We ran DFT-HSE06 on Y on Hf's site next to Zr on Hf's site in monoclinic HfO2 (P21/c) and found that its net spin moment (charge +1) is 2 μB, its net spin moment (charge 0) is 1 μB and its net spin moment (charge -1) is 0 μB.

We ran r2SCAN with HSE06 band edges on nitrogen substituting for selenium in LiTbSe2 (#166) (remark: further charges may be stable; 4f levels left out) and found that its transition level above valence band (0/-1) is 0.18 eV and its transition level below conduction band (0/-1) is 2.12 eV.

We ran r2SCAN with HSE06 band edges on iron substituting for yttrium in yttrium sesquisulfide (#62) (site 4c at 0.01 0.25 0.19) and found that its unpaired electrons (charge +2) is 3, its unpaired electrons (charge 0) is 5 and its unpaired electrons (charge -1) is 4.

When a (100) slab of C4H5CdN2O4P (#14) (terminated by H (out of CHN), with CN (out of CHN) and C2H2 beneath, from the bulk band edges) is calculated with DFT-HSE06, the ionization potential is 6.7 eV.